We ran r2SCAN with semicore states on an O atom (bonded to 2 In and 1 Ga at 1.92 to 2.12 Å) in amorphous InGaZnO4 generated with a cooling rate of 270 K/ps (defect-free, quenched sample 8) (remark: such values missed their lab check; a learned potential made the glass) and found that its quadrupole coupling C_Q of ¹⁷O is 5.47 MHz.